formula  case  theory  remark  E(TS) − E(adsorbed reactants) [eV]  energy of the transition state with respect to the infinitely separated reactants [eV]  reverse barrier height measured from the adsorbed product state [eV]  overall kinetic barrier (largest E_later − E_earlier over all pairs of states, counting desorption) [eV]
α-cristobalite SiO₂(101) surface with 4.9 NH₂/nm²  reaction N-H* + BCl3 → N-BCl2* + HCl (first ligand exchange), in-plane supercell area of 1.63 nm²  HSE06-D3(BJ)//r2SCAN+rVV10  r2SCAN+rVV10 missed its lab check on barriers; the surface is metastable, as it has a lower form  0.69  -1.03  0.20  1.06